Calculations on Mg on Ru's site in amorphous Ru80P20 (mean over sites) with RPBE on r2SCAN geometries (remark: not checked against measurements; a learned potential made the glass; other atoms move most in some hops; some hops end in hardly any well; only 2 sites gave a value; sites were chosen for an easy hop of the host's atom) yield a barrier to hop into a neighbouring Ru vacancy of 0.34 eV.